Q: What does HSE06 give for ScCo3B2 [P6/mmm]?
A: The DOS within ~0.2 eV of EF is 0.307 states/eV per atom.

Task: estimate the PBEsol result for LaSc4 [I4/mmm] (+2.4% uniaxial strain along [001], other dimensions held).
Answer: DOS within ~0.2 eV of EF 1.911 states/eV per atom

Q: What does LAK give for Nb2CuCS2 [P3m1]?
A: The DOS within ~0.2 eV of EF is 0.235 states/eV per atom.

Task: estimate the HISS+SOC result for ScSnO2 [R-3m].
Answer: DOS within ~0.2 eV of EF 0.101 states/eV per atom

Q: What does r2SCAN+D3(BJ) give for Ta4Al [I4/m]?
A: The DOS within ~0.2 eV of EF is 0.700 states/eV per atom.

Task: estimate the HSE06 result for PdF3 [R-3c] (+1.8% shear strain between [1-100] and [11-20]).
Answer: DOS within ~0.2 eV of EF 0.349 states/eV per atom

Task: estimate the r2SCAN+SOC result for In3B2NAs4 [R3m].
Answer: DOS within ~0.2 eV of EF 0.120 states/eV per atom

Task: estimate the SCAN result for WTaSi2 [P-6m2].
Answer: DOS within ~0.2 eV of EF 0.454 states/eV per atom and average electron speed at the Fermi level 4.800 10⁵ m/s

Task: estimate the LDA result for Sc3AlO [Pm-3m].
Answer: DOS within ~0.2 eV of EF 0.657 states/eV per atom

Task: estimate the r2SCAN result for ScZrZn2 [Amm2].
Answer: DOS within ~0.2 eV of EF 0.851 states/eV per atom, average electron speed at the Fermi level 2.720 10⁵ m/s, direction-averaged ωp 3.245 eV and mean ρ0 × λ over crystal directions 15.80 10⁻¹⁶ Ω m²

Q: What does HSE12s give for TaN2F4 [P-1] (uniaxially strained by +3% along [001], zero transverse strain)?
A: The DOS within ~0.2 eV of EF is 0.672 states/eV per atom.

Task: estimate the BEEF-vdW result for NiPt5Fe2 [I4/mmm].
Answer: DOS within ~0.2 eV of EF 1.006 states/eV per atom, spin polarisation in the vicinity of the Fermi level -51.70 % and max. atomic spin moment ms 3.215 μ_B

Task: estimate the LDA (VWN) result for D019 Ti3In [P63/mmc].
Answer: DOS within ~0.2 eV of EF 1.051 states/eV per atom

Task: estimate the TM result for BaSrAgBi [F-43m] (constrained to the BaCaAgBi lattice).
Answer: DOS within ~0.2 eV of EF 0.081 states/eV per atom

Task: estimate the PBEsol result for ZrTiCu [I4mm].
Answer: DOS within ~0.2 eV of EF 0.633 states/eV per atom and average electron speed at the Fermi level 3.375 10⁵ m/s

Task: estimate the HSE06 result for ZnCd2 [Fm-3m] (constrained to the ZnSn2 lattice) (remark: doubtful).
Answer: DOS within ~0.2 eV of EF 0.365 states/eV per atom and average electron speed at the Fermi level 12.73 10⁵ m/s

Q: What does vdW-DF3-opt1 give for SrAuZn2Ga [I4mm]?
A: The DOS within ~0.2 eV of EF is 0.496 states/eV per atom.

Task: estimate the PBEsol result for Gd3ScS [Pm-3m].
Answer: DOS within ~0.2 eV of EF 1.716 states/eV per atom, spin polarisation in the vicinity of the Fermi level -28.13 %, Voigt–Reuss–Hill shear modulus 30.50 GPa, Hill-averaged Young's modulus 77.45 GPa, elastic constant C11 125.3 GPa and elastic constant C12 21.43 GPa

Q: What does HSEsol+SOC give for CuInSb [P3m1] (on the lattice of AuInSb)?
A: The DOS within ~0.2 eV of EF is 0.408 states/eV per atom and the average electron speed at the Fermi level is 10.18 10⁵ m/s.

Q: What does TM give for CuAg2Al [I4/mmm]?
A: The DOS within ~0.2 eV of EF is 0.288 states/eV per atom.

Q: What does r2SCAN+rVV10 give for ordered Zr0.25Ti0.75Zn [P4mm]?
A: The DOS within ~0.2 eV of EF is 0.777 states/eV per atom.

Task: estimate the r2SCAN result for Ag2NiCu [P4/mmm].
Answer: DOS within ~0.2 eV of EF 0.524 states/eV per atom, average electron speed at the Fermi level 5.589 10⁵ m/s, direction-averaged ωp 6.142 eV, bare in-plane plasma frequency ωp,ab 6.153 eV, ωp ∥ c 6.122 eV and mean ρ0 × λ over crystal directions 8.800 10⁻¹⁶ Ω m²

Task: estimate the LDA result for Ga4NAs2P [R3m].
Answer: DOS within ~0.2 eV of EF 0.076 states/eV per atom

Task: estimate the WC result for ordered MnS0.8Se0.2 [Cm] (remark: not the ground state).
Answer: DOS within ~0.2 eV of EF 0.312 states/eV per atom, spin polarisation in the vicinity of the Fermi level -65.35 % and max. atomic spin moment ms 4.706 μ_B